First-principles data

Crystal  Case  Theory  Remark  Result
reaction of [VO(H$_{2}$O)$_{5}$]²⁺ with C$_{3}$H$_{2}$O$_{4}$²⁻ in water to give [VO(C$_{3}$H$_{2}$O$_{4}$)(H$_{2}$O)$_{3}$] and 2 H$_{2}$O  ligand, in any protonation state: malonate  PBE0-D3(BJ)/SMD//B3LYP-D4 with no outer waters  the same calculation in ωB97M-V/SMD missed its lab check; the method's mean absolute error on like measurements is 10.0 log units  log10 K$_{assoc}$ at T = 25 °C 23.6
solution-phase equilibrium C$_{2}$H$_{3}$O$_{2}$⁻ + [Bi(C$_{2}$H$_{3}$O$_{2}$)(H$_{2}$O)$_{6}$]²⁺ ⇌ [Bi(C$_{2}$H$_{3}$O$_{2}$)$_{2}$(H$_{2}$O)$_{5}$]⁺ + H$_{2}$O (solvent: water)  ligand, in any protonation state: acetate  r2SCAN-D4/SMD//B3LYP-D4 with no outer waters  the same calculation in ωB97M-V/SMD missed its lab check; the method's mean absolute error on like measurements is 10.1 log units  log10 K$_{assoc}$ at T = 25 °C 8.8
complex formation equilibrium [Mn(H$_{2}$O)$_{6}$]³⁺ + C$_{2}$O$_{4}$²⁻ ⇄ [Mn(C$_{2}$O$_{4}$)(H$_{2}$O)$_{4}$]⁺ + 2 H$_{2}$O in aqueous medium  ligand, in any protonation state: oxalate  PBE0-D3(BJ)/SMD//B3LYP-D4 with 12 explicit outer waters  the same calculation in ωB97M-V/SMD missed its lab check; the method's mean absolute error on like measurements is 3.3 log units  log10 K$_{assoc}$ at T = 25 °C 14.7
the aqueous equilibrium [Ag(C3H4N2)(OH)] + C3H3N2⁻ ⇌ [Ag(C3H3N2)2]⁻ + H2O  ligand, in any protonation state: pyrazole  PBE0-D3(BJ)/SMD//B3LYP-D4 with no outer waters  the same calculation in ωB97M-V/SMD missed its lab check; the method's mean absolute error on like measurements is 10.0 log units  log10 K$_{assoc}$ at T = 25 °C 10.4
reaction of [VO(H$_{2}$O)$_{5}$]²⁺ with C$_{2}$H$_{6}$O$_{7}$P$_{2}$²⁻ in water to give [VO(C$_{2}$H$_{6}$O$_{7}$P$_{2}$)(H$_{2}$O)$_{3}$] and 2 H$_{2}$O  ligand, in any protonation state: 1-hydroxyethane-1,1-diphosphonate  PBE0-D3(BJ)/SMD//B3LYP-D4 with 12 explicit outer waters  the same calculation in ωB97M-V/SMD missed its lab check; the method's mean absolute error on like measurements is 3.3 log units; a structure keeps a stray imaginary mode  log10 K$_{assoc}$ at T = 25 °C 10.0
reaction [Fe(H$_{3}$SiO$_{4}$)(H$_{2}$O)$_{5}$]⁺ + H$_{3}$SiO$_{4}$⁻ ⇌ [Fe(H$_{3}$SiO$_{4}$)$_{2}$(H$_{2}$O)$_{4}$] + H$_{2}$O in water  ligand, in any protonation state: silicate  ωB97M-V/SMD//B3LYP-D4 with no outer waters  this method missed its lab check; the method's mean absolute error on like measurements is 9.3 log units  log10 K$_{assoc}$ at T = 25 °C 7.0; Δ$_{r}$G° at 25 °C -40.0 kJ mol⁻¹
ligand substitution [Ir(H$_{2}$O)$_{6}$]³⁺ + C$_{5}$H$_{7}$O$_{2}$⁻ → [Ir(C$_{5}$H$_{7}$O$_{2}$)(H$_{2}$O)$_{4}$]²⁺ + 2 H$_{2}$O in water  ligand, in any protonation state: acetylacetonate  ωB97M-V/SMD//B3LYP-D4 with no outer waters  this method missed its lab check; the method's mean absolute error on like measurements is 9.3 log units  log10 K$_{assoc}$ at T = 25 °C 28.7; Δ$_{r}$G° at 25 °C -163.7 kJ mol⁻¹
aqueous complexation reaction [Pt(C$_{3}$H$_{4}$N$_{2}$)(H$_{2}$O)$_{3}$]2+ + C$_{3}$H$_{4}$N$_{2}$ = [Pt(C$_{3}$H$_{4}$N$_{2}$)$_{2}$(H$_{2}$O)$_{2}$]2+ + H$_{2}$O  ligand, in any protonation state: imidazole  ωB97M-V/SMD//B3LYP-D4 with 12 explicit outer waters plus a DLPNO-CCSD(T) correction found without them  the same calculation in ωB97M-V/SMD missed its lab check; the method's mean absolute error on like measurements is 2.3 log units  log10 K$_{assoc}$ at T = 25 °C 15.1
reaction [Cu(H$_{2}$O)$_{6}$]²⁺ + C$_{5}$H$_{8}$NO$_{2}$⁻ ⇌ [Cu(C$_{5}$H$_{8}$NO$_{2}$)(H$_{2}$O)$_{4}$]⁺ + 2 H$_{2}$O in aqueous solution  ligand, in any protonation state: L-prolinate  ωB97M-V/C-PCM//B3LYP-D4 with no outer waters  the same calculation in ωB97M-V/SMD missed its lab check  log10 K$_{assoc}$ at T = 25 °C 23.8
[Sc(H$_{2}$O)$_{7}$]³⁺(aq) + C$_{6}$H$_{5}$O$_{7}$³⁻(aq) ⇌ [Sc(C$_{6}$H$_{5}$O$_{7}$)(H$_{2}$O)$_{4}$](aq) + 3 H$_{2}$O  ligand, in any protonation state: citrate  r2SCAN-D4/SMD//B3LYP-D4 with 12 explicit outer waters  the same calculation in ωB97M-V/SMD missed its lab check; the method's mean absolute error on like measurements is 2.9 log units  log10 K$_{assoc}$ at T = 25 °C 19.9
[Cr(H$_{2}$O)$_{6}$]^3+ + C$_{2}$H$_{7}$NO <=> [Cr(C$_{2}$H$_{8}$NO)(OH)(H$_{2}$O)$_{4}$]^3+ + H$_{2}$O (aqueous)  ligand, in any protonation state: ethanolamine  LC-ωPBE-D3(BJ)/SMD//B3LYP-D4 with no outer waters  the same calculation in ωB97M-V/SMD missed its lab check; the method's mean absolute error on like measurements is 10.4 log units  log10 K$_{assoc}$ at T = 25 °C 11.6
the aqueous equilibrium [Zn(H2O)6]²⁺ + C7H3NO4²⁻ ⇌ [Zn(C7H3NO4)(H2O)4] + 2 H2O  ligand, in any protonation state: dipicolinate  r2SCAN-D4/SMD//B3LYP-D4 with no outer waters  the same calculation in ωB97M-V/SMD missed its lab check; the method's mean absolute error on like measurements is 10.1 log units  log10 K$_{assoc}$ at T = 25 °C 16.0